Calculated properties

crystal & space group & case & method & result \\
\hline
LuNi$_{2}$B$_{2}$C(100) surface & I4/mmm, #139 & d$_{slab}$ = 5.1 Å & PBE & N(E) within ~0.2 eV of E$_{F}$ 0.522 states/eV per atom \\
LiCoAs & P4/nmm & - & r²SCAN+rVV10 & N(E) within ~0.2 eV of E$_{F}$ 0.679 states/eV per atom \\
Ti4VCN4 & Immm & (001) surface, 22.3 Å film & r2SCAN & N(E) within ~0.2 eV of E$_{F}$ 0.422 states/eV per atom \\
LaMn2Ge2 & I4/mmm & (101) surface, 7.6 Å film & PBEsol & N(E) within ~0.2 eV of E$_{F}$ 0.754 states/eV per atom; DOS spin polarization near E$_{F}$ -11.79 %; maximum local spin moment 3.153 μB \\